Simulation summary

HfO$_{2}$($\bar{1}$11) (monoclinic, clean surface), C atom (in C5H7O2; bonded to 3 H and C; one of 2 alike) of reacted acetylacetone (enol) (split into C5H7O2 (on Hf) and H (on O)), at a coverage of 0.76/nm² by PBEsol ΔSCF on r2SCAN+rVV10 geometries (remark: not checked against measurements; other products may be lower) → ΔBE(C 1s) relative to the C bonded to 3 H and C in gaseous acacH, average of 2 such atoms -0.82 eV
a single Ru adatom at an A step (with a square microfacet) of Pd(111) by transition-state theory on r2SCAN+rVV10 with PBEsol's prefactor (remark: this method missed its lab check on barriers; the adatom is metastable, as it's lower once it enters or rearranges the surface; the slab's magnetism may be an artefact) → hop-over (roll-over) step-descent rate per path at 25 °C 0.70 s⁻¹, hop-over (roll-over) step-descent rate per path at 100 °C 230 s⁻¹, hop-over (roll-over) step-descent rate per path at 250 °C 170000 s⁻¹, hop-over (roll-over) step-descent rate per path at 400 °C 6.6e+06 s⁻¹
sphalerite ZnSe, point defect Se$_{Zn}$, charge 0, atom: Se with 3 Zn at 2.37 to 2.38 Å, 3.3 Å from the defect by PBEsol ΔSCF on r2SCAN geometries (remark: such values missed their lab check, which had only other elements) → Se 3d binding energy shift with respect to the pristine bulk -0.78 eV
diamond cubic Si, Sb$_{Si}$-Au$_{Si}$ pair, most stable geometry for each charge state by HSE06 (remark: the spin is unsure) → (+/0) charge transition level above the VBM 0.29 eV, pressure coefficient of the (+1/0) charge transition level with respect to the valence band edge -5 meV/GPa, pressure dependence of the (+1/0) level depth below E$_{C}$, d(E$_{C}$ − E$_{T}$)/dP -13 meV/GPa